DFT results

hexagonal La2In (P63/mmc), (0001) plane strained biaxially by +1% by DFT (r2SCAN) -> relative change in the (0001) interplanar spacing -0.604 %
trigonal Zn3S2Te (P3m1), (0001) plane strained biaxially by +2% by DFT (LDA) -> relative change in the (0001) interplanar spacing -1.223 %
Mg3ZnO4 (R-3m), -2% biaxial strain in the (0001) plane by DFT-PBE -> relative change in the (0001) interplanar spacing 0.913 %
trigonal W2ReO9 (P-3m1), (0001) plane strained biaxially by +0.8% by DFT-PBEsol -> relative change in the (0001) interplanar spacing -0.965 %
hexagonal Hf2Ti2AlN3 (P63/mmc), (0001) plane strained biaxially by +1% by DFT (r2SCAN) -> relative change in the (0001) interplanar spacing -0.704 %
rhombohedral TaNbC2 (R-3m), (0001) plane strained biaxially by +3% by DFT-PBE -> relative change in the (0001) interplanar spacing -2.081 %
trigonal AgCuBr2 (P3m1), (0001) plane strained biaxially by +0.5% by DFT-PBE -> relative change in the (0001) interplanar spacing -0.486 %
Cs2LiInCl6 (R-3m), +1.6% biaxial strain in the (0001) plane by DFT (r2SCAN) -> relative change in the (0001) interplanar spacing -0.794 %
hexagonal Li3N (P6/mmm), (0001) plane strained biaxially by +1% by DFT-PBEsol -> relative change in the (0001) interplanar spacing -0.094 %
WMoN2 (P3m1), -2% biaxial strain in the (0001) plane by DFT-PBE -> relative change in the (0001) interplanar spacing 1.203 %
rhombohedral Cd2AlIn3O8 (R-3m), (0001) plane strained biaxially by +2.4% by DFT-PBE -> relative change in the (0001) interplanar spacing -1.865 %
TaCr5N6 (P-6m2), +3% biaxial strain in the (0001) plane by DFT-PBE -> relative change in the (0001) interplanar spacing -1.134 %